compound & space group & case & method & result \\
\hline
IrNi2CoLa8 & P2/m, no. 10 & 193Ir Mössbauer spectrum & r2SCAN & Ir IS vs. Ir metal 3.51 mm/s \\
ZnIrRhCa2 & Imm2, no. 44 & 193Ir Mössbauer spectrum & r2SCAN & Ir IS vs. Ir metal 1.57 mm/s \\
Rb4IrO5 & I4 & 193Ir Mössbauer spectrum & r2SCAN & Ir IS vs. Ir metal 0.88 mm/s \\
IrZnF6 & P-31c, no. 163 & 193Ir Mössbauer spectrum & r2SCAN & Ir IS vs. Ir metal -1.84 mm/s \\
NaIrCdH6 & F-43m & 193Ir Mössbauer spectrum & r2SCAN & Ir IS vs. Ir metal 0.38 mm/s; quadrupole splitting (QS) at the Ir site 0.00 mm/s \\
Ir4CeB4 & P42/n, no. 86 & 193Ir Mössbauer spectrum & r2SCAN & Ir IS vs. Ir metal 0.13 mm/s \\
PtIr3B3 & R-3, no. 148 & 193Ir Mössbauer spectrum & r2SCAN & Ir IS vs. Ir metal 0.02 mm/s \\
Ga2Ir3Mg3B & P-62m, no. 189 & 193Ir Mössbauer spectrum & r2SCAN & Ir IS vs. Ir metal -0.49 mm/s \\
Zn2IrLa2 & C2/m, no. 12 & 193Ir Mössbauer spectrum & r2SCAN & Ir IS vs. Ir metal 1.70 mm/s \\
IrFeCr2 & Immm, no. 71 & 193Ir Mössbauer spectrum & r2SCAN & Ir IS vs. Ir metal 1.19 mm/s \\
IrNi2Fe & P4/mmm, no. 123 & 193Ir Mössbauer spectrum & r2SCAN & Ir IS vs. Ir metal 0.66 mm/s \\
GaZnIrCa & Cmc21, no. 36 & 193Ir Mössbauer spectrum & r2SCAN & Ir IS vs. Ir metal 0.93 mm/s \\
AuIrB & Fddd, no. 70 & 193Ir Mössbauer spectrum & r2SCAN & Ir IS vs. Ir metal -0.22 mm/s \\
MnIrCuGa & F-43m & 193Ir Mössbauer spectrum & r2SCAN & Ir IS vs. Ir metal -0.19 mm/s \\
Ir2MnTi3 & P4/mmm, no. 123 & 193Ir Mössbauer spectrum & r2SCAN & Ir IS vs. Ir metal 1.33 mm/s \\
IrAgF5 & C2/c, no. 15 & 193Ir Mössbauer spectrum & r2SCAN & Ir IS vs. Ir metal -1.95 mm/s \\
IrPd5 & Cmmm & 193Ir Mössbauer spectrum & r2SCAN & Ir IS vs. Ir metal 0.00 mm/s \\
Hf6IrSe2 & P-62m & 193Ir Mössbauer spectrum & r2SCAN & Ir IS vs. Ir metal 2.63 mm/s \\
Sc5IrCu4 & P4/mmm & 193Ir Mössbauer spectrum & r2SCAN & Ir IS vs. Ir metal 1.34 mm/s \\
IrRhTiMg & F-43m, no. 216 & 193Ir Mössbauer spectrum & r2SCAN & Ir IS vs. Ir metal 0.80 mm/s; quadrupole splitting (QS) at the Ir site 0.00 mm/s \\
Ga2Ir2Ta2Zr & R-3m, no. 166 & 193Ir Mössbauer spectrum & r2SCAN & Ir IS vs. Ir metal 1.85 mm/s \\
Zn4IrRhGe2 & P-6m2, no. 187 & 193Ir Mössbauer spectrum & r2SCAN & Ir IS vs. Ir metal 0.15 mm/s \\
IrNiSr2O6 & Fm-3m, no. 225 & 193Ir Mössbauer spectrum & r2SCAN & Ir IS vs. Ir metal 0.76 mm/s \\
La2Ir2Sn & C2/c & 193Ir Mössbauer spectrum & r2SCAN & Ir IS vs. Ir metal 1.33 mm/s \\
Sc2RhIrGa4 & Amm2 & 193Ir Mössbauer spectrum & r2SCAN & Ir IS vs. Ir metal 0.54 mm/s \\
LaIrIn4 & Cmcm & 193Ir Mössbauer spectrum & r2SCAN & Ir IS vs. Ir metal -0.14 mm/s \\
PdIr2Rh4 & R-3m, no. 166 & 193Ir Mössbauer spectrum & r2SCAN & Ir IS vs. Ir metal 0.46 mm/s \\
AgIrSr2C & P4/mmm, no. 123 & 193Ir Mössbauer spectrum & r2SCAN & Ir IS vs. Ir metal 1.74 mm/s \\
Al3CuIr2Zr3 & P-62m, no. 189 & 193Ir Mössbauer spectrum & r2SCAN & Ir IS vs. Ir metal 1.72 mm/s \\
Zr3NiIr2Zn2In & Amm2 & 193Ir Mössbauer spectrum & r2SCAN & Ir IS vs. Ir metal 1.77 mm/s \\
Sc4IrAg3 & P4/mmm & 193Ir Mössbauer spectrum & r2SCAN & Ir IS vs. Ir metal 1.54 mm/s \\
In5IrNa & P4/mmm, no. 123 & 193Ir Mössbauer spectrum & r2SCAN & Ir IS vs. Ir metal -0.41 mm/s \\